DFT results

DFT-r2SCAN run on tetragonal Ag2Cs2F5 [P4/mmm] (remark: the magnetic order is undecided) finished: magnetic moment per atom = 0.00 μB/atom
DFT-r2SCAN run on Eu3Au2 [R-3] finished: magnetic moment per atom = 4.45 μB/atom
DFT-r2SCAN run on Ni3Ga [Pm-3m] finished: magnetic moment per atom = 0.24 μB/atom; vs experiment: Ni3Ga (Pm-3m): saturation moment per atom 0.122 μB (doped with 1 at.% Fe; printed per Fe atom, magnetization)
DFT-HSE06 run on Ba9Hf7O21(OH)4 [P1] finished: magnetic moment per atom = 0.00 μB/atom
r2SCAN+rVV10 run on tetragonal ThSiO4 (thorium silicate) [I41/a] finished: magnetic moment per atom = 0.00 μB/atom
DFT-r2SCAN run on monoclinic RuAlCaO5 [C2/c] finished: magnetic moment per atom = 0.00 μB/atom
r2SCAN+U+rVV10 run on monoclinic V3SeBr7 [Cm] finished: magnetic moment per atom = 0.00 μB/atom
r2SCAN+rVV10 run on Y5Bi3 [I4/mmm] (remark: the magnetic order is undecided) finished: magnetic moment per atom = 0.12 μB/atom
DFT-r2SCAN run on Na2CuAlP2 [Ibam] finished: magnetic moment per atom = 0.00 μB/atom
DFT-PBE run on orthorhombic Tl2PdEu [Cmcm] finished: magnetic moment per atom = 1.76 μB/atom
DFT-r2SCAN run on orthorhombic Al2ScEuO6 [Pmc21] finished: magnetic moment per atom = 0.60 μB/atom
DFT-r2SCAN run on rhombohedral BiTlF4 [R-3m] finished: magnetic moment per atom = 0.00 μB/atom
DFT-PBE run on Mn2TaO6 [P42/mnm] finished: magnetic moment per atom = 0.00 μB/atom
r2SCAN+rVV10 run on monoclinic RuTiPbNaO6 [Cm] finished: magnetic moment per atom = 0.00 μB/atom
r2SCAN+rVV10 run on rhombohedral LaLi4Ge2 [R-3m] finished: magnetic moment per atom = 0.00 μB/atom
r2SCAN+rVV10 run on tetragonal Ta2CaLi2O7 [I4/mmm] finished: magnetic moment per atom = 0.00 μB/atom